Computed values

[r2SCAN] cubic TiNi₄Cu (space group F4̄3m): lowest optical phonon at the zone centre (negative if imaginary) = 85.76 cm⁻¹
[PET-OMAD-S (machine-learned potential)] Sn4SSe2Te (space group R3m): lowest optical phonon at the zone centre (negative if imaginary) = 25.47 cm⁻¹
[PBEsol] BaI2 (space group P-62m): lowest optical phonon at the zone centre (negative if imaginary) = 34.67 cm⁻¹, mean electronic relative permittivity = 4.686, long-wavelength refractive index (mean over directions) = 2.165, birefringence (extraordinary less ordinary index) = -0.036
[r2SCAN] Mg2SrBr6 (space group P-62m): lowest optical phonon at the zone centre (negative if imaginary) = -175.8 cm⁻¹, mean electronic relative permittivity = 3.700, long-wavelength refractive index (mean over directions) = 1.924, birefringence (extraordinary less ordinary index) = 0.023
[PET-OMat-S (machine-learned potential)] tetragonal CaNb₂Pt₂ (space group I4/mmm): lowest optical phonon at the zone centre (negative if imaginary) = 77.13 cm⁻¹
[PBEsol] V2Os (space group P-3m1), on the lattice of Nb2Os: lowest optical phonon at the zone centre (negative if imaginary) = 94.09 cm⁻¹
[SevenNet-l3i5 (machine-learned potential)] monoclinic MnRuP₄ (space group P2/m): lowest optical phonon at the zone centre (negative if imaginary) = 90.15 cm⁻¹
[PBEsol] rhombohedral ordered SnSe₀.₅S₁.₅ (space group R3̄m), (0001) in-plane biaxial strain of -1.2%: lowest optical phonon at the zone centre (negative if imaginary) = 52.76 cm⁻¹
[HSE12s] AuGaSe2O8 (space group C2/m): lowest optical phonon at the zone centre (negative if imaginary) = -79.70 cm⁻¹
[rigid-ion Morse (force field)] rhombohedral LiScSn₂O₆ (space group R3), ε_[0001] = -1.2%, uniaxial: lowest optical phonon at the zone centre (negative if imaginary) = 163.4 cm⁻¹
[HSE06+D3(BJ)] 2H-NbSe₂, (0001) in-plane biaxial strain of +3%: lowest optical phonon at the zone centre (negative if imaginary) = 20.65 cm⁻¹
[PBEsol] hexagonal SrZnOS (space group P6₃mc): lowest optical phonon at the zone centre (negative if imaginary) = 62.28 cm⁻¹, mean electronic relative permittivity = 4.910, mean lattice thermal conductivity at 300 K = 5.486 W/(m K), lattice thermal conductivity across the c axis at 300 K = 5.875 W/(m K), lattice thermal conductivity along the c axis at 300 K = 4.709 W/(m K), mean lattice thermal conductivity at 300 K with a single isotope of each element = 5.586 W/(m K)
[PBEsol] CaScCu2Si2 (space group P-3m1): lowest optical phonon at the zone centre (negative if imaginary) = 81.51 cm⁻¹
[PBEsol] HfZr2TiO8 (space group I-42m), +2% biaxial strain in the (001) plane: lowest optical phonon at the zone centre (negative if imaginary) = 85.09 cm⁻¹
[PBEsol] monoclinic K₂GeSeTe (space group P2₁/m): lowest optical phonon at the zone centre (negative if imaginary) = 37.19 cm⁻¹
[r2SCAN+D3(BJ)] tetragonal ordered ZnS₀.₈Te₀.₂ (space group I4̄m2): lowest optical phonon at the zone centre (negative if imaginary) = 51.35 cm⁻¹, mean electronic relative permittivity = 5.976, long-wavelength refractive index (mean over directions) = 2.445